Formula; Case; Method; Remark; Nearest nonbonded approach of adsorbate H to surface N [angstrom]
aniline adsorbed on GaN(0001), with NH2 on three in four of the top Ga atoms and NH3 on the rest; coverage 0.95 per nm², intact; r2SCAN+rVV10; the slab has an unscreened polarization field; 2.59